Computed values

crystal & space group & method & remark & result \\
\hline
ordered InSb$_{0.5}$As$_{0.5}$ & P$\bar{4}$m2 & PET-OMat-S (machine-learned potential) & - & shear modulus (Hill average) 21.11 GPa; Young's modulus (Hill average) 54.55 GPa; energy of mixing from InAs and InSb in the F-43m structure 16.23 meV/atom; Poisson's ratio (Hill average) 0.292; longitudinal speed of sound in a polycrystal 3.664 km/s; transverse speed of sound in a polycrystal 1.985 km/s \\
MgZn4CdO6 & P3m1 & MACE-MPA-0 (machine-learned potential) & - & shear modulus (Hill average) 33.34 GPa; Young's modulus (Hill average) 91.25 GPa; elastic constant C11 161.9 GPa; elastic constant C12 93.00 GPa; elastic constant C13 86.89 GPa; elastic constant C33 185.1 GPa \\
strontium tin titanium oxide (Sr$_2$SnTiO$_6$) & P4/mmm & rigid-ion Morse (force field) & - & shear modulus (Hill average) 94.50 GPa; Young's modulus (Hill average) 237.3 GPa; elastic constant C11 297.2 GPa; elastic constant C12 84.85 GPa; elastic constant C13 105.3 GPa; elastic constant C33 270.0 GPa \\
Mn2Fe2Co10NiPd & I4/mmm & PET-OMat-S (machine-learned potential) & - & shear modulus (Hill average) 78.29 GPa; Young's modulus (Hill average) 190.7 GPa; highest zone-centre vibration of the computed cell 285.8 cm⁻¹; energy of mixing from MnFeCo5Ni and MnFeCo5Pd in the P4/mmm structure 5.459 meV/atom; Poisson's ratio (Hill average) 0.218; longitudinal speed of sound in a polycrystal 4.931 km/s \\
Ge$_5$C$_3$ & P$\bar{4}$3m & GFN1-xTB (tight binding) & - & shear modulus (Hill average) 69.04 GPa; Young's modulus (Hill average) 173.9 GPa; highest zone-centre vibration of the computed cell 513.4 cm⁻¹; energy of mixing from C and Ge in the Fd-3m structure 1015 meV/atom; Poisson's ratio (Hill average) 0.260; Vickers hardness (empirical estimate) 10.43 GPa \\
thallium gallium telluride (TlGaTe$_2$) & I4/mcm & BLYP & - & shear modulus (Hill average) 9.66 GPa; Young's modulus (Hill average) 24.98 GPa; elastic constant C11 27.21 GPa; elastic constant C12 16.63 GPa; elastic constant C13 11.11 GPa; elastic constant C33 52.65 GPa \\
MnFe$_2$Co$_2$ intermetallic & C2/m & PET-OMat-S (machine-learned potential) & - & shear modulus (Hill average) 83.38 GPa; Young's modulus (Hill average) 208.1 GPa; Poisson's ratio (Hill average) 0.248; longitudinal speed of sound in a polycrystal 5.511 km/s; transverse speed of sound in a polycrystal 3.192 km/s; elastic Debye temperature 466.7 K \\
Ti$_3$CoNi$_2$GeSi$_2$ & Pm & MACE-MPA-0 (machine-learned potential) & - & shear modulus (Hill average) 79.26 GPa; Young's modulus (Hill average) 206.6 GPa; highest zone-centre vibration of the computed cell 401.0 cm⁻¹; energy of mixing from Ti3Co3GeSi2 and Ti3Ni3GeSi2 in the P-6 structure -3.567 meV/atom \\
rubidium lanthanum fluoride (RbLaF$_4$) & R$\bar{3}$m & PBEsol+D3(BJ) & - & shear modulus (Hill average) 25.47 GPa; Young's modulus (Hill average) 65.42 GPa; elastic constant C11 97.72 GPa; elastic constant C12 44.20 GPa; elastic constant C13 27.88 GPa \\
Ti$_4$CoAl$_7$ intermetallic & Pmmm & MACE-MPA-0 (machine-learned potential) & not the ground state & shear modulus (Hill average) 74.49 GPa; Young's modulus (Hill average) 188.6 GPa; Poisson's ratio (Hill average) 0.266 \\
indium aluminum oxide (InAlO$_3$) & R32 & SevenNet-0 (machine-learned potential) & - & shear modulus (Hill average) 74.65 GPa; Young's modulus (Hill average) 196.7 GPa; elastic constant C11 305.8 GPa; elastic constant C12 154.1 GPa; elastic constant C13 111.6 GPa; elastic constant C33 261.7 GPa \\
ordered Ba$_{0.5}$Sr$_{0.5}$Cd & Fm$\bar{3}$m & PET-OMAD-S (machine-learned potential) & - & shear modulus (Hill average) 14.36 GPa; Young's modulus (Hill average) 36.28 GPa; highest zone-centre vibration of the computed cell 100.6 cm⁻¹; Poisson's ratio (Hill average) 0.263; longitudinal speed of sound in a polycrystal 2.834 km/s; transverse speed of sound in a polycrystal 1.607 km/s \\
InSbSe3 & R3m & PBE+D3(BJ) & - & shear modulus (Hill average) 17.50 GPa; Young's modulus (Hill average) 45.63 GPa; elastic constant C11 84.35 GPa; elastic constant C12 36.03 GPa; elastic constant C13 23.49 GPa \\
Hf6ZrN7 & C2/m & PET-OMAD-S (machine-learned potential) & - & shear modulus (Hill average) 155.6 GPa; Young's modulus (Hill average) 389.9 GPa; Poisson's ratio (Hill average) 0.253 \\
Br2 Cd1 Cl2 Mg1 & #8 & PET-OMAD-S+D3(BJ) (machine-learned potential) & - & shear modulus (Hill average) 12.49 GPa; Young's modulus (Hill average) 32.01 GPa; Poisson's ratio (Hill average) 0.281 \\
ordered Sn$_{0.375}$Si$_{0.125}$Ge$_{0.5}$ & P$\bar{4}$3m & PET-MAD-S 1.6 (machine-learned potential) & - & shear modulus (Hill average) 29.22 GPa; Young's modulus (Hill average) 74.42 GPa; energy of mixing from SnGe and SiGe in the F-43m structure 29.45 meV/atom \\